{"formula": "amorphous InGaZnO4", "case": "O atom (bonded to 3 In and 1 Ga; 3.69 Å from the defect) at interstitial H (charge +1; as a hydroxyl; nearest metals Ga at 2.5 Å, In at 2.6 Å, In at 2.7 Å, In at 2.9 Å and Ga at 2.9 Å)", "xc": "DFT (r2SCAN)", "remark": "such values missed their lab check; a learned potential made the glass; includes a lasting rearrangement of the glass", "¹⁷O quadrupole coupling C_Q (eQV_zz/h) [MHz]": 2.68, "EFG asymmetry parameter η": 0.84}